## rhombohedral InGaAsSb (11-20) surface [R3m], 4.4 Å film
RPBE results
calculated electronic band gap: 1.34 eV